First-principles data

A neutral tungsten-site vacancy (V<sub>W</sub>) (next to 7 Ta and 1 W) in Ta<sub>13</sub>W<sub>3</sub> in Amm2 (32-atom cell) was studied in HSE03, where its density of states within about 0.4 eV of the Fermi level equals 0.987 states/eV per atom.
Molybdenum on the aluminum site (Mo<sub>Al</sub>) (site 3 of 3) in WAl<sub>5</sub> in P6<sub>3</sub>22 (1 in 30) was studied in HSE12s, where its density of states within about 0.4 eV of the Fermi level equals 0.225 states/eV per atom.